Computed values

We ran HSE06 on Nb$_{4}$BC$_{7}$ [P$\bar{6}$m2] and found that its DOS near E$_{F}$ (about ±0.4 eV) is 0.264 states/eV per atom and its highest phonon frequency at q = 0 for the cell used in the calculation is 1151 1/cm.

When MnRu$_{2}$Al$_{5}$ [I4/mmm] is calculated with PBEsol, the formation energy from the elements is -0.50 eV per atom.

When CdZn2Te3 [Cc] is calculated with HSE06, the computed largest gap near E$_{F}$ is 1.923 eV and the computed HOMO-LUMO gap is 1.923 eV.

When the Ta$_{2}$NbGe$_{2}$ (100) surface [P4/mbm] (10.2 Å thin film) is calculated with PBEsol, the surface energy γ is 2.32 J/m2.

We ran vdW-DF3-opt1 on the (10-10) surface of Sc2ZrO [P63/mmc] (5.4 Å film) (remark: doubtful: it includes the strain energy of another functional's geometry) and found that its surface energy γ is 1.71 J/m2.

When the O$_\text{N}$ defect in Sc$_{3}$SnCN [P$\bar{3}$m1] (on 1 of 6 sublattice sites) is calculated with SevenNet-0 (machine-learned potential), the substitutional energy is -2.34 eV.

We ran r2SCAN on FrCoF$_{3}$ [P6$_{3}$/mmc] and found that its lattice parameter a is 6.369 Å and its unit-cell parameter c is 5.348 Å.

When La$_{3}$Pt$_{2}$Cu$_{4}$ [C2/m] is calculated with r2SCAN, the DOS near E$_{F}$ (about ±0.2 eV) is 0.630 states/eV per atom.

When Cu$_{2}$HfSe$_{2}$Te [C2/m] is calculated with r2SCAN, the atomic volume is 23.1 A^3/atom.

When the Co$_\text{Rh}$ defect (site 2 of 2) in Ru$_{3}$Rh [P$\bar{6}$m2] (doped with 11.1% cobalt) is calculated with r2SCAN (remark: doubtful), the total magnetic moment per cell is 1.448 Bohr magnetons.

When CaAu4Al8Si [P4mm] is calculated with r²SCAN+rVV10, the DOS near E$_{F}$ (about ±0.4 eV) is 0.256 states/eV per atom.

When the Va$_\text{Zr}^{×}$ defect (next to 1 Hf, 12 Zn and 3 Zr) in ordered Hf$_{0.25}$Zr$_{0.75}$Zn$_{2}$ [P3m1] (simulation box of 36 atoms) is calculated with LDA, the DOS near E$_{F}$ (about ±0.4 eV) is 0.866 states/eV per atom.

We ran PBEsol on the LaCuZnGa$_{2}$ (100) surface [I$\bar{4}$m2] (8.5 Å thin film) and found that its DOS near E$_{F}$ (about ±0.2 eV) is 0.683 states/eV per atom.

When kagome-staircase Ni$_{3}$V$_{2}$O$_{8}$ is calculated with r²SCAN+rVV10, the formation energy from the elements is -2.01 eV per atom.

We ran MACE-MPA-0 (machine-learned potential) on MnBe$_{5}$Te$_{6}$ [Cm] and found that its polycrystalline shear modulus in the Voigt-Reuss-Hill approximation is 31.66 GPa, its Young's modulus (Voigt–Reuss–Hill average) is 80.65 GPa, its highest phonon frequency at q = 0 for the cell used in the calculation is 501.8 1/cm, its mixing enthalpy with respect to F$\bar{4}$3m BeTe and F$\bar{4}$3m MnTe is 34.18 meV/atom, its Hill-averaged Poisson ratio is 0.274 and its speed of sound (longitudinal, polycrystalline) is 4.547 km s⁻¹.

We ran SG4 on Sr2Pd3AuSnGe3 [Cm] (remark: doubtful: it includes the strain energy of another functional's geometry) and found that its mixing enthalpy with respect to P$\bar{4}$m2 Sr$_{2}$Pd$_{4}$SnGe$_{3}$ and P$\bar{4}$m2 Sr$_{2}$Au$_{4}$SnGe$_{3}$ is -0.627 meV/atom.